DFT results

Mn₃FeCo₁₂ in #123; MEAM (force field); softest optical mode frequency at q = 0 (negative if unstable) 74.89 cm-1
ordered NbTe₀.₅Se₀.₅ in #156; HSE06; calculated bandgap 0.0 eV
ordered In₀.₇₅Ga₀.₁₂₅Al₀.₁₂₅N in #156; GFN1-xTB (tight binding); atomic volume 16 Å3/atom
Nb2ZrTiO8 in P-42m; SevenNet-l3i5+D3(BJ) (machine-learned potential) (remark: doubtful: the cell is unstable against strain in DFT); isotropic shear modulus μ (Hill approximation) 34.82 GPa; Hill Young's modulus EH 98.48 GPa; second-order elastic constant C11 315.7 GPa; second-order elastic constant C12 192.6 GPa; second-order elastic constant C13 132.7 GPa; second-order elastic constant C33 225.6 GPa
AgCuCl₂ in #166; PBEsol; ΔHf -0.3 eV atom⁻¹
YSc₂InN₄ in #10, (001)-plane biaxial strain: +1.2%; r2SCAN; first-shell Y bond distance (max.) 2.396 Å; strain perpendicular to the (001) plane -0.563 %
Ge2Bi3SbTe8, sheet; r2SCAN; calculated minimum direct energy gap 1.152 eV
LaLuAl₂O₆ in #155; r2SCAN; atomic volume 10 Å3/atom
ordered Ga₀.₅Al₀.₅As₀.₅Sb₀.₅ in #160; PBE; ΔHf -0.3 eV atom⁻¹
Hf2SnSe6 in Immm, at 4 GPa; MACE-MPA-0 (machine-learned potential); atomic volume 23 Å3/atom
Mg3ZnSi2O8 in R-3m, +0.8% biaxial strain in the (0001) plane; SevenNet-0 (machine-learned potential); strain energy 1.395 meV/atom; average in-plane stress (tensile positive) 2.824 GPa
BaSrZr2Te6 in P-6m2; SCAN (remark: doubtful: it includes the strain energy of another functional's geometry); ΔHf -1.2 eV atom⁻¹
HfSiO₄ in #5, lattice fixed to that of TiSiO₄; LAK; calculated minimum direct energy gap 4.919 eV
Pb₂ZrNbO₆ in #123, uniaxial strain ε = +2% along [001]; PBEsol; atomic volume 14 Å3/atom
Mg2ZnHgSTe3 in Pmm2, -0.5% biaxial strain in the (001) plane; LDA; hole eff. mass (directional harmonic avg.) 0.514 m₀
Co₃PdPt₂ in #156; revPBE; magnetic moment per atom 1.1 μB per atom
Co₃PdMn₂ in #156, +6.75% shear, axes [0001] and [112̄0]; RPBE; magnetic moment per atom 0.9 μB per atom
TiMoS₂Se₂ in #156, uniaxial strain ε = +1% along [112̄0]; LDA; atomic volume 19 Å3/atom
ordered Ta₀.₅Nb₀.₅O₂ in #47, under uniaxial strain of +1% in the [010] direction, other dimensions fixed; rVV10; mean density of states in a window of roughly ±0.4 eV centred on EF 0.420 states/eV per atom
rock-salt SrTe in Fm-3m, -3.6% biaxial strain in the (111) plane; CHGNet 0.3.0 (machine-learned potential); atomic volume 37 Å3/atom
TiPdSi₂ in #26, uniaxial strain ε = -3.6% along [001]; PBE; mean density of states in a window of roughly ±0.2 eV centred on EF 0.421 states/eV per atom; strain energy 5.274 meV/atom; applied uniaxial stress (σ > 0 for tension) -3.263 GPa
NaZnHBr2 in Pmmm; r2SCAN+D3(BJ); calculated minimum direct energy gap 2.957 eV
Ga₅AlP₅As in #8, pressure: 1 GPa; PBE (remark: doubtful); average electron effective mass 0.24 m₀
ordered Sr₀.₅Ba₀.₅HfO₃ in #123; MACE-MPA-0+D3(BJ) (machine-learned potential); atomic volume 14 Å3/atom
GaAl₂P₂As in #44; PBEsol; calculated bandgap 1.3 eV
RuRhCo₂ in #65, (001)-plane biaxial strain: +1.6%; PBEsol; first-shell Co bond distance (max.) 2.626 Å; strain perpendicular to the (001) plane -0.970 %
ordered Cd₀.₈Zn₀.₂O in #166; SevenNet-l3i5 (machine-learned potential); softest optical mode frequency at q = 0 (negative if unstable) 52.21 cm-1
SnGe2SiO8 in Imm2; PW91; average electron effective mass 0.25 m₀
CoAuAg₂ in #25; PBE; mean density of states in a window of roughly ±0.2 eV centred on EF 0.999 states/eV per atom; spin polarization around the Fermi energy -72.27 %; maximum local spin moment 1.849 Bohr magnetons
KLaTi₂O₆ in #121; PBEsol; a 5.466 Å; length of lattice vector c 7.851 Å; ρ 5.234 g/cm^3; avg. NN distance rNN 2.079 Å
K3B2Ta2NbO12 in Amm2; LDA (remark: doubtful: it includes the strain energy of another functional's geometry); ΔHf -2.9 eV atom⁻¹
LiMnCu₂F₇ in #2; PBE+U; atomic volume 13 Å3/atom